{"compound": "perovskite modification of SrTiO3", "system": "(111) film clamped to the lattice of CaRuO3, space group P-1, pseudocubic axes a ≤ b ≤ c", "method": "PBEsol", "remark": "the same calculation in PBEsol on the r2SCAN+rVV10 structure missed its lab check", "optical dielectric constant along the a axis": 6.29, "clamped-ion permittivity along the b axis": 6.31, "optical dielectric constant along the c axis": 6.29}
{"compound": "perovskite-phase BaTiO3 with Mg occupying 1 of the Ba sites in 8 formula units", "system": "unstressed P4mm structure, pseudo-cubic axes ordered a ≤ b ≤ c", "method": "PBEsol", "remark": "the same calculation in PBEsol on the r2SCAN+rVV10 structure missed its lab check", "optical dielectric constant along the a axis": 6.04, "clamped-ion permittivity along the b axis": 6.04, "optical dielectric constant along the c axis": 5.31}
{"compound": "Gd-substituted rutile TiO2 (12-f.u. supercell, 2 Gd_Ti, 1 oxygen vacancy)", "system": "stress-free P1 cell, most stable atomic arrangement found, axes from the ideal rutile unit cell (a ≤ b)", "method": "PBEsol on r2SCAN+rVV10 geometries", "remark": "this method missed its lab check; the rutile cell is partly reconstructed; the rutile cell can't hold a distortion that may lower it", "optical dielectric constant along the a axis": 5.89, "clamped-ion permittivity along the b axis": 5.87, "optical dielectric constant along the c axis": 6.54}
{"compound": "rocksalt MgO with 2 Mg replaced by Be in a supercell of 16 formula units", "system": "epitaxial (001) film, in-plane biaxial strain of -2%, single quasirandom supercell with P1 symmetry, a ≤ b in pseudocubic notation", "method": "PBEsol", "remark": "the same calculation in PBEsol on the r2SCAN+rVV10 structure missed its lab check", "optical dielectric constant along the a axis": 3.16, "clamped-ion permittivity along the b axis": 3.19, "optical dielectric constant along the c axis": 3.22}
{"compound": "perovskite CaZrO3", "system": "(001) film at 0% biaxial strain, space group Pnma, pseudocubic axes a ≤ b", "method": "LDA", "remark": "the same calculation in PBEsol on the r2SCAN+rVV10 structure missed its lab check", "optical dielectric constant along the a axis": 4.71, "clamped-ion permittivity along the b axis": 4.63, "optical dielectric constant along the c axis": 4.71}
{"compound": "rutile-type TiO2 with 1 Ge substituted for Ti per 8 formula units", "system": "pseudomorphic (101) film on MoO2, P1 symmetry, referred to the ideal rutile axes", "method": "PBEsol on r2SCAN+rVV10 geometries", "remark": "this method missed its lab check", "optical dielectric constant along the a axis": 5.90, "clamped-ion permittivity along the b axis": 6.18, "optical dielectric constant along the c axis": 7.86}
{"compound": "4-formula-unit SrTiO3 perovskite supercell with 1 La substituted for Sr and 1 Al for Ti", "system": "lowest-energy configuration found, (001) film under -1% biaxial strain, space group P2, pseudocubic axes with a ≤ b", "method": "LDA", "remark": "the same calculation in PBEsol on the r2SCAN+rVV10 structure missed its lab check; for one orientation of the dopants", "optical dielectric constant along the a axis": 5.65, "clamped-ion permittivity along the b axis": 5.78, "optical dielectric constant along the c axis": 5.70}
{"compound": "rutile cell of 8 TiO2 formula units with substitution of 1 Sc for Ti and 1 Cl for O", "system": "stress-free Cm structure, most stable atomic arrangement found, ideal rutile cell setting (a ≤ b)", "method": "PBEsol on r2SCAN+rVV10 geometries", "remark": "this method missed its lab check", "optical dielectric constant along the a axis": 6.41, "clamped-ion permittivity along the b axis": 6.35, "optical dielectric constant along the c axis": 7.26}